Simulation summary

Formula; Space group; Case; Functional; Remark; Result
amorphous In-Ga mixed oxide with a molar In-to-Ga ratio of 1:2; -; Ga atom (bonded to 4 O at 1.83 to 1.89 Å) (the lower in coupling of 2 such), defect-free, quenched sample 1; r2SCAN; "such values missed their lab check; a learned potential made the glass"; "⁷¹Ga QCC (C_Q) 15.9 MHz; quadrupolar asymmetry parameter η_Q 0.46"
amorphous HfO2 with 6.7 OH per nm²; -; "MoO2Cl2 adsorbed on a full inhibitor layer of acetylacetone (enol) (bound by Hacac + OH* → C5H7O2* + H2O; 3.3 per nm²), less one molecule per cell,, 1.19 nm² cell"; transition-state theory on optB88-vdW//r²SCAN+rVV10; "not checked against measurements; one patch of a glass that a learned potential made; with estimated vibrations"; "Arrhenius activation energy E_a,des for desorption of the intact molecule, T = 400 °C 1.20 eV; log10(k_des/s⁻¹) for molecular desorption at 250 °C 6.4; log10(k_des/s⁻¹) for molecular desorption at 400 °C 8.9; log10(k_des/s⁻¹) for molecular desorption at 550 °C 10.6"
clean Mo(110) surface; -; "reaction BuCN → C5H8N* + H* (by C-H scission; BuCN = pentanenitrile), 1.12 nm² cell"; optB88-vdW//r²SCAN+rVV10; r2SCAN+rVV10 missed its lab check on barriers; "activation energy E_a referenced to the adsorbed state 0.86 eV; E_TS relative to the separated reactants -2.49 eV"
HfO₂-covered, indium-terminated InP(001); -; "O atom (bonded to 1 Hf at 2.02 Å and 2 In at 2.08 to 2.19 Å; 0.3 Å into the amorphous HfO2 from the interface) in a stack"; HSE06 ΔSCF; "atoms' shifts narrowly missed their lab check; one small model of the interface"; O 1s CLS vs. mean BE inside a-HfO₂ 0.04 eV
Al₇BN₈; Cm; Ga replacing B (Ga(B)), an ordered alloy; DD-RSH-CAM; this charge state isn't settled; "d_min(Ga–N), q = 0 1.95 Å; distance of the Ga atom from the lattice site, charge 0 0.06 Å; d_min(Ga–N), q = -2 1.95 Å; distance of the Ga atom from the lattice site, charge -2 0.05 Å"
clean Rh(111) surface; -; "surface Rh atom (bonded to 9 Rh, and to O of the adsorbate; 0.1 Å above the adsorbate-free surface's top heavy atom; one of 3 alike) beside intact adsorbed Si(OEt)4, coverage 1.01 per nm²"; RPBE ΔSCF on r²SCAN+rVV10 geometries; its lab check passed, but had no case like this; "Rh 3d5/2 core-electron binding energy (CEBE) from E_F on a scale anchored to one measured line 306.87 eV; Rh 3d5/2 relative binding energy (substrate line set to zero) -0.35 eV"
ferroelectric LiTaO₃; -; In replacing Ta (In(Ta)); r2SCAN; -; "d_min(In–O), q = +2 2.02 Å; distance of the In atom from the lattice site, charge +2 0.16 Å; d_min(In–O), q = -1 2.08 Å; distance of the In atom from the lattice site, charge -1 0.07 Å; d_min(In–O), q = -2 2.07 Å; distance of the In atom from the lattice site, charge -2 0.01 Å"
substrate-free Hf₀.₅Zr₀.₅O₂ film 5 cation layers thick, cut parallel to the (111) plane of the non-polar Pbcn crystal; -; indexed on a 4.9 × 5.7 × 5.2 Å cell, Hf and Zr in alternate planes, bare; one-shot HSE06 on r²SCAN+rVV10 orbitals and geometries; "this method missed its lab check; it may have no barrier to the lower form; only metastable; the k-mesh can miss a band edge"; "depth of the bulk valence band maximum below the higher of the two surface vacuum levels 8.56 eV; ionisation energy I from bulk E_v at the face with lower E_vac 8.40 eV"
InGaZnO4; P2/m; F on O's site next to N on O's site, Ga and Zn ordered in rows, charge 0, C1 symmetry; RPBE at r²SCAN's lattice; -; "average distance between the defect N atom and 2 neighboring Ga atoms 1.880 Å; length of the defect's F-Ga bond 1.938 Å"
reaction AlCpI2* → AlI2* + (Cp)* on Al/Ir-terminated IrAl(110); -; -; harmonic transition-state theory on RPBE//rev-vdW-DF2; further bonds break past the saddle; "log10 k_f(200 °C) in s⁻¹ 5.9; log10 k_f(300 °C) in s⁻¹ 7.2; log10 k_f(400 °C) in s⁻¹ 8.1; log10 of the reverse reaction rate per site in s⁻¹ at unit coverages and 300 °C 6.2; log10 of the reaction probability per incident gas molecule at 300 °C 0.0"
cleavage of the NClBr–Br bond in gas-phase NClBr₂; -; -; CCSD(T)//ωB97X-D3(BJ); not checked against measurements; energy required to break the bond at T = 0 K 1.11 eV
conversion of adsorbed TiI₄ and adsorbed AlI₂ into adsorbed AlI₃ and adsorbed TiI₃ on Al-terminated Al₃Ti(110); -; -; optB88-vdW//rev-vdW-DF2; this method puts whole depositions too far uphill; ΔE_rxn (species adsorbed separately) -0.04 eV
bulk SiGe (F-43m) in which 3.7% of the germanium sites are occupied by antimony (impurity density 8.7×10²⁰ cm⁻³); -; ordered alloy, periodic array of neutral dopants, at the undoped r2SCAN lattice, no spin-orbit coupling; TASK on r²SCAN geometries; the same calculation in HSE06 missed its lab check; "rigid-band conductivity effective mass of the pure host at the same free-electron density 0.362 mₑ; rigid-band unscreened plasma energy of the pristine host at equal electron density 1.82 eV"
Ta(NtBu)(NEt2)3 adsorbed on bare monoclinic ZrO2(-111); -; coverage 0.56 per nm², reacted: split into TaC12H29N3 (on O and Zr) and C4H10N (on Zr), 1 Ta-N bond opened; rev-vdW-DF2//r²SCAN+rVV10; "not checked against measurements; other products may be lower"; adsorption energy of the reacted state relative to the gas-phase molecule (negative if exothermic) -2.38 eV
bare GaP(110); -; "surface Ga atom (bonded to 3 P; 0.6 Å below the surface's top heavy atom; one of 6 alike)"; PBEsol ΔSCF on r²SCAN+rVV10 geometries; its calibration, in a metal, may not carry over; Ga 2p3/2 core-electron binding energy (CEBE) relative to vacuum after calibration to a single measured line 1122.16 eV
gaseous PHMe2; -; name: dimethylphosphine; ωB97X-D3(BJ); -; "Hirshfeld charge of the phosphorus atom 0.07 e; partial charge (Hirshfeld) of the lone H on central P -0.01 e; charge per CH3 ligand (Hirshfeld) -0.03 e"